[ωB97X-D3(BJ)] gaseous InEt(hmds)⁻, singlet, anion of: (bis(trimethylsilyl)amido)(ethyl)indium: Hirshfeld partial charge on indium = 0.05 e, Hirshfeld charge on the ethyl group = -0.38 e, Hirshfeld charge on the bis(trimethylsilyl)amido ligand = -0.66 e
[ωB97X-D3(BJ)] gaseous In(OEt)3⁻, doublet, anion of: triethoxoindium: Hirshfeld partial charge on indium = 0.40 e, Hirshfeld charge on each ethoxo ligand = -0.46 e, spin population (Hirshfeld) of the indium atom = 0.73, lowest Hirshfeld spin population on one ethoxo ligand = 0.08, highest Hirshfeld spin population on one ethoxo ligand = 0.10
[ωB97X-D3(BJ)] gaseous InH(NEt2)⁻, singlet, anion of: (diethylamido)hydridoindium: Hirshfeld partial charge on indium = -0.19 e, Hirshfeld charge of the lone H atom attached to the central In atom = -0.27 e, Hirshfeld charge of the diethylamido group = -0.54 e
[ωB97X-D3(BJ)] gaseous In(NH2)3⁻, doublet, anion of: triamidoindium: Hirshfeld partial charge on indium = 0.16 e, net charge of each amido ligand from Hirshfeld population analysis = -0.39 e, spin population (Hirshfeld) of the indium atom = 0.67, Hirshfeld spin population on each NH2 ligand = 0.11
[ωB97X-D3(BJ)] gaseous In(allyl)2, name: bis(allyl)indium: Hirshfeld partial charge on indium = 0.35 e, Hirshfeld charge on each allyl ligand = -0.18 e, spin population (Hirshfeld) of the indium atom = 0.59, Hirshfeld spin population on each allyl ligand = 0.20
[ωB97X-D3(BJ)] gaseous InCl2(NH2), name: amidodichloroindium: Hirshfeld partial charge on indium = 0.68 e, partial charge per Cl atom (Hirshfeld) = -0.26 e, Hirshfeld fragment charge of the amide (NH2) ligand = -0.17 e
[ωB97X-D3(BJ)] gaseous InBr3(OMe2)⁺, doublet, cation of: tribromo(dimethyl ether)indium: Hirshfeld partial charge on indium = 0.60 e, least positive Hirshfeld charge at a single Br center = -0.07 e, max. Hirshfeld charge on one Br atom = 0.07 e, Hirshfeld charge on the dimethyl ether ligand = 0.34 e, spin population (Hirshfeld) of the indium atom = 0.01, minimum stockholder (Hirshfeld) spin population at an individual Br atom = 0.00
[ωB97X-D3(BJ)] gaseous InMeF2⁺, doublet, cation of: difluoro(methyl)indium: Hirshfeld partial charge on indium = 1.13 e, Hirshfeld charge on the CH₃ ligand = 0.34 e, partial charge per F atom (Hirshfeld) = -0.24 e, spin population (Hirshfeld) of the indium atom = 0.16, Hirshfeld spin population on the methyl ligand = 0.70, Hirshfeld spin density on each fluorine atom = 0.07